First-principles data

HSE06 gives Sb_{Mo} in molybdic anhydride-II a 0–0 transition energy for hole capture starting from charge state -1 of 2.28 eV, a relaxation energy for hole capture in charge state -1 of 1.05 eV, a mean energy of the phonons coupled to hole capture by a centre of charge -1 of 73 meV, a lower bound to the Huang-Rhys S factor for hole capture at a centre in charge state -1 of 14.4, a classical barrier ΔE_b for non-radiative hole capture in the -1 charge state of 0.36 eV and an emission peak energy for radiative hole capture in charge state -1 of 1.23 eV.